Simulation summary

When an O atom (in O2Ru; bonded to Ru, and to 3 Mo of the surface; one of 2 alike) of reacted RuO4 (split into ORu (on Mo) and 3 × O (on Mo)) on clean Mo(110) surface (at a coverage of 0.89/nm²) is calculated with PBEsol ΔSCF on r2SCAN+rVV10 geometries (remark: its lab check passed, but had no case like this; other products may be lower), the O 1s BE (vs. E$_{F}$, one-point calibration to experiment) is 530.87 eV.
When a regular O atom near the interface of amorphous HfO2 on amorphous InGaZn4O7 (2.0 Å into the amorphous InGaZn4O7 from interface 2, total charge +1, reaction: O-H → H on another O, sought towards the channel's middle) is calculated with DFT (r2SCAN) (remark: one path at one site in one model; the reactants have a lower arrangement; not checked against measurements), the energy barrier from the initial state to the transition state is 0.96 eV and the reaction energy (negative = exothermic) is -0.22 eV.
We ran DFT (r2SCAN) on an O atom (bonded to 3 In and 1 Zn at 2.02 to 2.34 Å) in am-InGaZnO$_{4}$ (quenched structure 5, no defects) (remark: such values missed their lab check; a learned potential made the glass) and found that its ¹⁷O quadrupole coupling C_Q (eQV_zz/h) is 2.14 MHz and its asymmetry parameter of the nuclear quadrupole interaction is 0.68.
When a defect pair of Al incorporated on the Si sublattice and a C vacancy in 4H-SiC (4H polytype, charge -2, spin 1/2, on the hexagonal site of Si and the quasi-cubic site of C, about Cs symmetry, nucleus: Si with 3 C at 1.90 to 1.94 Å, with the most spin, mean of 2 alike) is calculated with hybrid DFT (HSE06), the site spin magnetisation (Voronoi-cell integration) is 0.244 electrons, the s contribution to the site's PAW-sphere spin magnetisation is 0.038 electrons, the atomic p spin population ρ$_{p}$ (PAW sphere) is 0.088 electrons and the d-orbital spin population in the atom's PAW sphere is 0.004 electrons.
When the gas-phase formation of IrCl₂I and HCl from IrCl₃ and HI by protonolysis is calculated with ωB97X-D3(BJ), the length of the newly formed Ir–I bond in the first product is 2.47 Å, the Mayer bond order of the new Ir-I bond in the first product is 1.21, the q$_{Hirshfeld}$(Ir) in product 1 is 0.20 e, the newly formed H–Cl bond distance in product 2 is 1.28 Å and the H–Cl Mayer bond order in the second product (new bond) is 0.99.
When lone cesium adatom on suspended monolayer graphene with a carbon monovacancy (TS for passing through the sheet) is calculated with r2SCAN+rVV10, the magnitude of z relative to the sheet midplane is 0.66 Å, the Cs Bader charge is 0.99 e, the Hirshfeld atomic spin moment, Cs is 0.12 Bohr magnetons, the net spin moment is 1 Bohr magnetons, the minimum Cs–C distance is 2.27 Å and the sheet distortion energy (E$_{dist}$) is 8.61 eV.
When a Si dangling bond (backed by three Si, a centre of the Pb family) near the interface of model 2 of the SiO$_{2}$/Si(001) interface (1.2 Å into the Si from interface 2, total charge 0, reaction: Si-H + HF → Si-F + H2) is calculated with DFT (r2SCAN) (remark: one path at one site in one model; the products have a lower arrangement; not checked against measurements), the final-state energy minus the summed energies of the separate neutral passivated site and gas-phase HF molecule is -0.38 eV.
We ran r2SCAN+rVV10//rev-vdW-DF2 on the surface reaction CH$_{3}$C(C)C(CH)CH$_{3}$_ads → CH$_{3}$C(C)CCH$_{3}$_ads + CH_ads over Ru(0001) (remark: the same calculation in rev-vdW-DF2 missed its lab check) and found that its reaction barrier measured from the adsorbed reactant is 0.83 eV.